- (0001) face of beta-Si$_3$N$_4$ with a mixed termination of 6.0 Cl and 6.0 NH per square nanometre, reaction Cl* + MoF6 → F* + MoF5Cl, supercell area of 1.50 nm²: r2SCAN+rVV10 d$_{TS}$(Mo–Cl) of the bond formed in the reaction 2.54 angstrom, d$_{TS}$(F–Si) of the bond formed in the reaction 1.91 angstrom, d$_{TS}$(Cl–Si) of the bond cleaved in the reaction 2.50 angstrom, TS imaginary frequency (lower bound) 110 1/cm
- Cl-terminated monoclinic HfO$_2$($\bar{1}$11) (2.3 terminal and 6.9 bridging Cl nm⁻²), reaction Mo(PhEt)2 → Mo(PhEt)* + PhEt (Mo(PhEt)2 = bis(ethylbenzene)molybdenum), supercell area of 1.31 nm²: r2SCAN+rVV10 (remark: includes the strain of a crowded layer; the saddle may be that of another motion) d$_{TS}$(Mo–Cl) of the bond formed in the reaction 2.52 angstrom, smallest of the 6 scissile molybdenum–carbon bond distances at the transition state 2.50 angstrom, longest molybdenum–carbon distance in the transition state among the 6 such bonds broken in the reaction 4.01 angstrom, TS imaginary frequency (lower bound) 30 1/cm, ZPE correction to the transition-state energy, relative to the separated reactants 0.04 eV